| Compound | Space group | System | Method | Remark | Result |
|---|---|---|---|---|---|
| HfO₂ in the polar orthorhombic Pca2_1 structure with La replacing 6.25% of the cations and O vacancies on 1.56% (compensating) and 3.12% (uncompensated) of the O sites | - | zero external stress, one Hf₃₀La₂O₆₁ SQS supercell, one domain, index 1 for the long axis and 3 for the polar axis, pointing along P relative to fluorite | PBEsol | not checked against measurements; the gap is narrow, which makes responses unsure | piezoelectric tensor component d33 -3.2 pm/V; piezoelectric tensor component d31 -2.1 pm/V; piezoelectric tensor component d32 -2.0 pm/V; piezoelectric tensor component d15 -2.4 pm/V; piezoelectric tensor component d24 8.0 pm/V; effective piezoelectric coefficient d33,f of a clamped film along c -4.62 pm/V |
| interstitial O in amorphous In-Ga-Zn-O with an In:Ga:Zn atomic ratio of 2:1:1 | - | at a site where it rests at charge 0 as a peroxide ion, with O bonded to In at 2.19 Å, In at 2.19 Å, and O bonded to Zn at 1.94 Å, Zn at 2.04 Å | HISS | a learned potential made the glass; not checked against measurements, and a related check on crystals missed; one site in one model | (0/2-) charge transition level below the CBM 1.31 eV; (0/2-) charge transition level above the VBM 1.96 eV |
| α-cristobalite SiO₂(101) with a single-silanol density of 4.9 nm⁻² | - | band of the O-H stretch of hydrogen-bonded OH bonded to Hf and Si (one mode per cell) at the reacting site before the step O-HfCl3* + N2H4 → O-HfCl2(NHNH2)* + HCl (earlier: HfCl4 binds at O-H and loses Cl as HCl), computational cell 1.6 nm² in area | rev-vdW-DF2 | not checked against measurements | out-of-plane IR intensity per cell 0.4 km/mol |
| gas-phase reaction SiHMe3 → SiMe2 + CH4 | - | - | transition-state theory on PBE0-D3(BJ) | not checked against measurements | log10 of the high-pressure-limit rate constant in s⁻¹ at 200 °C -20.0; log10 of the high-pressure-limit rate constant in s⁻¹ at 300 °C -14.1; log10 of the high-pressure-limit rate constant in s⁻¹ at 400 °C -9.9 |
| the gas-phase dissociative ionization e⁻ + OsO3F → OsO2F + O⁺ + 2 e⁻ | - | - | CCSD(T)//ωB97X-D3(BJ) | not checked against measurements; some of this molecule's thresholds have a large triples correction | thermochemical threshold E_th(0 K) 17.28 eV |
| mono-Cl-terminated Si(111), one Cl per top-layer Si | - | etch step (*Si)SiCl3 → *SiCl + SiCl2(g) (SiCl2 leaving; once the site has reacted with 2 HCl), periodic surface cell, 1.15 nm² in area | transition-state theory on rev-vdW-DF2//r2SCAN+rVV10 | r2SCAN+rVV10 missed its lab check on barriers; includes the strain of a crowded layer | log10 of the rate constant for crossing the barrier (in s⁻¹) at 25 °C 9.0; log10 of the rate constant for crossing the barrier (in s⁻¹) at 250 °C 11.0; log10 of the rate constant for crossing the barrier (in s⁻¹) at 600 °C 12.0 |
| 3.0×10²¹ cm⁻³ B-doped SiC (polytype 4H, P63mc, C-site dopant fraction 6.25%) | - | periodic neutral impurity centers of 3m symmetry, pseudo-cubic site with a first shell of 4 Si, pristine r2SCAN lattice vectors, non-SOC calculation | LAK on r2SCAN geometries | not checked against measurements; another form is close in energy, and other methods may prefer it; its carriers are neither clearly free nor bound | magnetic moment per dopant atom 0.51 Bohr magnetons; local spin moment m_B 0.12 Bohr magnetons; magnetic moment on the ligands of B 0.08 Bohr magnetons |
| amorphous Si₂N₂O substrate exposing 1.7 NH₂, 3.4 OH and 3.4 NH sites per square nanometer | - | reaction O-H* + Hf(NEtMe)4 → O-Hf(NEtMe)3* + HNEtMe (Hf(NEtMe)4 = tetrakis(ethylmethylamido)hafnium), lateral cell area 1.18 nm², under 10 Pa of gas | transition-state theory on HSE06-D3(BJ)//r2SCAN+rVV10 | r2SCAN+rVV10 missed its lab check on sticking probabilities; an upper limit; its edge-sharing tetrahedra may be unusually reactive; no saddle was found; one patch of a glass that a learned potential made; the slab has a lower form | log10 of the fraction of impinging molecules that react at 250 °C 0.0 |
| hafnium oxide (HfO₂) | Pca2₁ | phosphorus interstitial (Pᵢ) | G₀W₀@r2SCAN + r2SCAN relaxation energies | a lower state may be missing; an unsure finite-size correction; the host's gap may be too narrow; not converged with the cell's size; not checked against measurements | (5+/3+) charge transition level above the VBM 2.38 eV |
| reaction CClBr₂(g) + e⁻ → CBr₂⁺(g) + Cl⁻(g) + e⁻ | - | - | CCSD(T)//ωB97X-D3(BJ) | not checked against measurements | thermochemical threshold E_th(0 K) 8.17 eV |
| nickel monoaluminide (NiAl) | Pm3̄m | hop of a host Al atom into an adjacent Al vacancy, 2.86 Å hop along (1, 0, 0) in fractional coordinates | LAK + a wind-force scattering model | the same calculation in r2SCAN missed its lab check; the calculated sign isn't robust; its sign is often wrong in transition metals | electron-wind coefficient K = Z*_wind ρ for current along the jump (negative for a push along the electron flow) 28 micro-ohm cm |
| ThCr2Si2-type YIr₂Si₂ | - | crystal structure from r2SCAN | LAK + Boltzmann transport with a constant mean free path | the same calculation in r2SCAN missed its lab check | initial slope dρ_H/dB of the ordinary Hall resistivity for B ∥ a at 295 K (negative if electron-like) 4.07 ×10⁻¹⁰ m³/C; ordinary part of the weak-field Hall coefficient at 295 K for H//c (R_H < 0 if electron-like) 2.35 ×10⁻¹⁰ m³/C; direction-averaged initial slope dρ_H/dB of the ordinary Hall resistivity at 295 K (negative if electron-like) 3.50 ×10⁻¹⁰ m³/C |
| thermal ALD, film: NiSi₂, starting surface: NiSi₂(111), Si-terminated, pulse sequence: Ni(PF₃)₄, SiH₂Cl₂ | - | doses: 10 Pa for 2 s then 100 Pa for 10 s, with 5 s purges | a mean-field microkinetic model on rev-vdW-DF2 (worse than guessing on published processes) | this model missed its lab check; no growth of NiSi2; that may be false, as this functional puts deposition too far uphill | net growth per cycle of nickel at a deposition temperature of 100 °C 0.00 atoms/nm²; net growth per cycle of silicon at a deposition temperature of 100 °C 0.00 atoms/nm²; net growth per cycle of nickel at a deposition temperature of 200 °C 0.00 atoms/nm²; net growth per cycle of silicon at a deposition temperature of 200 °C 0.00 atoms/nm²; net growth per cycle of nickel at a deposition temperature of 400 °C 0.00 atoms/nm²; net growth per cycle of silicon at a deposition temperature of 400 °C 0.00 atoms/nm² |
| a 4-atom W cluster on monolayer WSe2 | - | unreacted with the surface | r2SCAN+rVV10 | this method missed its lab check | energy of the heaped or upright form less the flat-lying form -0.75 eV |
| bare Ru(0001) | - | reaction BuCHCH2 → C6H11* + H* (by C-H scission; BuCHCH2 = 1-hexene), 1.01 nm² cell | r2SCAN+rVV10 | not checked against measurements | ΔE_rxn (separated reactants → adsorbed products) -2.54 eV |
| amorphous phase of InGaZnO₄ (3 K/ps quench) | - | O atom (bonded to 1 In and 2 Ga; 2.94 Å from the defect) at an O vacancy (charge 0; the missing O was bonded to 1 In, 1 Ga and 2 Zn; nearest metals Ga at 1.7 Å, Zn at 1.7 Å, In at 2.6 Å, Zn at 2.8 Å and Ga at 3.7 Å) | LAK on r2SCAN geometries | such values missed their lab check; a learned potential made the glass | ¹⁷O quadrupole coupling constant (C_Q) 5.10 MHz |
| gaseous IrI2⁺ | - | triplet, cation of: iridium diiodide | ωB97M-V//ωB97X-D3(BJ) | a ground state's spin is unsure | quintet-state electronic energy with respect to the triplet state 0.11 eV |
| zinc-blende Ge₀.₅Si₀.₅ | F4̄3m | rhodium substituting for silicon (Rh_Si) | HSE06 | - | ZPL energy for electron capture by the +1 charge state 0.71 eV |
| HfF4(100) with one added HfF4 unit | - | reaction Hf* + 4 F* + 2 pyridine(g) → HfF4(py)2(g) (py = pyridine) at the added Hf atom (originally bonded to 6 F), 1.52 nm² cell | ωB97M-V//r2SCAN+rVV10 | not checked against measurements | overall ΔE per removed atom -0.12 eV |
| reaction SiI* + H* → HI* + Si* on Si-terminated ZrSi2(021) (axes c < a < b) | - | - | optB88-vdW//rev-vdW-DF2 | the same calculation in rev-vdW-DF2 missed its lab check; a lower path, on which other bonds change too, may exist; only an estimate, as no saddle converged | energy barrier measured from the isolated adsorbed reactants 1.55 eV |
| amorphous In-Ga-Zn-O (In:Ga:Zn = 3:1:1) | - | O atom (bonded to 3 In and 1 Zn; 3.68 Å from the defect) at an O vacancy (charge +2; the missing O was bonded to 2 In and 2 Zn; nearest metals Zn at 2.2 Å, In at 2.4 Å, In at 2.5 Å, Zn at 2.7 Å and Ga at 3.4 Å) | HSE06 on r2SCAN geometries | such values missed their lab check; a learned potential made the glass | ¹⁷O quadrupole coupling constant (C_Q) -3.30 MHz |
| interstitial H at the coincidence interface of Si-terminated NiSi2(111) with Si-terminated 3C-SiC(111) | - | one solute atom per 1.13 nm², matched at 9:13 surface cells, rotated by 13.9°, SiC strained by 2.9% and 2.9% | PBEsol | the same calculation in r2SCAN missed its lab check; an idealized interface, with no sites tried inside the SiC; the conductor would break within itself first | effect of solute on work of separation, per solute atom, Rice-Wang (positive = cohesion-enhancing, negative = embrittling), NiSi₂-side fracture surface carrying the solute -0.57 eV |
| YF₃(010) | - | top Y atom (originally bonded to 8 F) carrying 1 OCH3 (the surface has 1 F fewer), periodic surface cell, 1.66 nm² in area | r2SCAN+rVV10 | - | Bader net atomic charge (NAC) of Y 2.41 e; total ligand charge by Bader partitioning -0.73 e; distance the Y atom is displaced outwards 0.01 Å; shortest Y–surface bond length 2.23 Å; N_b(Y–surface), remaining 7 |
| gas-phase DEA reaction CF₂ClBr + e⁻ → CFClBr⁻ + F | - | - | ωB97M-V//ωB97X-D3(BJ) | not checked against measurements | thermochemical threshold E_th(0 K) 2.71 eV |